DFT results

[r²SCAN] orthorhombic intermetallic Mg6Zr3Sc5 (space group Amm2) (remark: doubtful: the cell and its end members may not have kept one structure): energy of mixing from Mg3Zr4 and Mg3Sc4 in the I4/mmm structure = -18.18 meV/atom